Computed values

## Sr2GaSbO6 (Fm-3m, #225)
LDA results
ρ_calc: 6.50 g/cm3
experimental value: Sr2GaSbO6 (tetragonal, I4/m): density 6.22 g/cm³

## SnOBr2 (C2/m, #12), (001) facet
r2SCAN+rVV10 results
valence band maximum below the vacuum level: 7.24 eV

## NaLuO2 (R-3m, #166)
GW (G0W0@r2SCAN) results
calculated band gap E_g: 6.45 eV

## Y3CNF2 (R3m, #160)
a learned potential, on slabs that it relaxed and DFT didn't results
average surface energy of the equilibrium crystal shape from slabs relaxed with a machine-learned potential rather than DFT: 0.82 J m⁻²
fractional contribution of the dominant facet family to the Wulff surface area, using MLFF-relaxed rather than DFT-relaxed slabs: 51 %
flatness of the Wulff polyhedron based on surface slabs relaxed only with a machine-learned force field: 2.52
elongation of the Wulff construction from slabs optimized with a machine learning interatomic potential but not with DFT: 1
Wulff shape sphericity (MLIP-relaxed slabs, no DFT relaxation): 0.74

## Ag on Pd(100), at 400 K and 100 ML/s
PBE results
surface diffusion barrier on terraces: 0.474 eV
step-edge descent barrier: 0.468 eV

## NV⁻ center in 3C-SiC with two Ge cap atoms and C at the back site under (−2, −2, +0.5)% strain
ΔSCF r2SCAN with Berry-phase dipoles results
permanent dipole moment change Δμ_z: 0.899 D

## NbIO6 (P-421m, #113)
r2SCAN+rVV10 results
ρ_calc: 5.37 g/cm3
energy above the convex hull of competing phases: 219 meV/atom
cohesive energy per atom: 4.36 eV per atom

## LaTaO2F4 (C2/m)
r2SCAN+rVV10 results
E_f: -3.77 eV per atom

## CdTe, doped with 10^16.5 cm⁻³ Li, grown at 650 °C with anion share 1
VASP (PBEsol with hybrid band edges) results
common logarithm of the number of holes per cubic centimeter: 16.54
E_A − E_V: 0.0498 eV
log10 of the compensating charge concentration in cm⁻³: 15.4
supersaturation of the dopant: -0.761 eV

## Cs2SnF4 (I4mm, #107)
r2SCAN+rVV10 results
ρ_calc: 4.53 g/cm3
energy above the convex hull of competing phases: 73 meV/atom
cohesive energy per atom: 3.96 eV per atom

## PdGe2Te2Se2 (R-3m), (0001) surface
r²SCAN results
valence band maximum below the vacuum level: 5.13 eV

## NbC (B1) system at a degree of C richness of 0.6
Our DFT code (PBE, five facets) results
{100} facet fraction: 99.1 %
average work function Φ_avg: 3.69 eV
scatter in the work function φ: 66 meV
average surface stress f: 3.77 N/m